Compound  System  Functional  Volume per cation site (at the transition state) [Å³]  Computed band gap (at the transition state) [eV]
HfO₂ in the polar orthorhombic Pca2_1 structure with La replacing 6.25% and Sc replacing 6.25% of the cations, charge-balanced by vacancies on 3.12% of the O sites  σ = 0, Hf₂₈La₂Sc₂O₆₂ SQS (one configuration), homogeneous P reversal through Pbcm, O anions traversing the metal planes  r²SCAN+rVV10  33.07  3.81